DFT results

When a Mg atom occupying a Sn lattice site (Mg(Sn)) in rutile O2Sn (1/8 substitution) is calculated with PBEsol, the substitution energy is 2.10 eV.

We ran rVV10 on HfSe4Te2VZr [#1] and found that its total magnetic moment per atom is 0.14 μ_B/atom.